Task: estimate the DFT-PBEsol result for WTi2Si6 (space group C222, no. 21).
Answer: calculated VBM–CBM gap 0.00 eV